According to LDA, a neutral phosphorus-on-indium antisite defect (site 6 of 7) in In7P3AsSb3 (Cm) (42-atom simulation cell, with respect to the elemental phases) (remark: doubtful: it includes the strain energy of another functional's geometry) has a formation energy E_f of 2.15 eV.
According to r²SCAN+SOC, germanium-site gallium (4-fold site) in La2AgCu4Ge3 (P-4m2) (1 in every 12 substituted) has a near-Fermi-level density of states (DOS, window half-width ≈ 0.4 eV) of 0.399 states/eV per atom.
At the r²SCAN level, tin-site indium in Ba2Sr3Ga5Sn (P-6m2) (1 in every 4 substituted) shows a cell parameter a of 5.869 angstrom, a c of 10.71 angstrom, an average distance from the impurity site to the 5 nearest atoms of 3.460 angstrom and a ΔV_atom/V_atom of 0.419 %.
According to LDA, the neutral titanium vacancy (site 1 of 3) in Ti5Co6Cu (C2/m) (24-site supercell) has a near-Fermi-level density of states (DOS, window half-width ≈ 0.4 eV) of 0.720 states/eV per atom.
According to r²SCAN, a neutral tantalum-on-aluminum antisite defect in Ta5AlSi2 (I4/mcm) (32-atom simulation cell, with respect to the elemental phases) has a formation energy E_f of 2.82 eV.
At the r²SCAN+D3(BJ) level, a sheet of ZnSnO3 (R3m) (2 layers) shows a calculated band gap of 0.00 eV. Experimentally, ZnSnO3 (phase not stated) has a band gap of 3.5 eV (1e+20 carriers per cm³).
According to r²SCAN+SOC, a (10-10)-oriented NbMo6 surface (R-3) (3.4 Å thick layer) (remark: doubtful: it includes the strain energy of another functional's geometry) has a surface energy per unit area of 3.12 J/m².
According to r²SCAN+rVV10, α-iron disilicide has a near-Fermi-level density of states (DOS, window half-width ≈ 0.4 eV) of 0.386 states/eV per atom.
At the r²SCAN level, the (11-20) surface of SrNiCu2 (R-3m) (6.2 Å film) shows a surface energy per unit area of 1.22 J/m².
At the r²SCAN level, a neutral indium-on-titanium antisite defect in InMnTiS3 (Cmcm) (36-site supercell) (remark: not the ground state) shows a near-Fermi-level density of states (DOS, window half-width ≈ 0.4 eV) of 0.396 states/eV per atom, a spin polarization near EF of -43.97 %, a total spin moment ms of the cell of 20.99 μ_B and a largest atomic spin magnetic moment of 3.634 μ_B.
According to HSE06+D3(BJ), selenium-site arsenic (site 6 of 6) in TaW3Se6Te2 (P3m1) (1 in every 18 substituted) has a substitutional energy of 1.48 eV.
According to HSE06, the neutral gallium vacancy (next to 2 P and 2 Sb) in InGa2P2Sb (Cm) (36-site supercell) (remark: doubtful) has a total spin moment ms of the cell of 0.493 μ_B and a largest atomic spin magnetic moment of 0.112 μ_B.
According to HSE06, the (010) surface of Sc3AsTe2 (C2/c) (12.0 Å film) has a near-Fermi-level density of states (DOS, window half-width ≈ 0.2 eV) of 0.478 states/eV per atom.
At the rev-vdW-DF2 level, an atomically thin sheet of PbSnTe2 (Amm2) (3 monolayers) shows a calculated Eg^dir of 0.468 eV.
At the r²SCAN level, a (110)-oriented KHgTlTe surface (F-43m) (11.3 Å thick layer) (remark: doubtful: the cells may differ in a second way, such as a distortion that only some of them made, so their differences needn't come from the stated change) shows an ionization energy of 3.97 eV.
According to LDA, a (001)-oriented film of scandium monogermanide (roughly 10 Å in thickness, outermost Sc sites occupied by Y) has a near-Fermi-level density of states (DOS, window half-width ≈ 0.2 eV) of 0.707 states/eV per atom.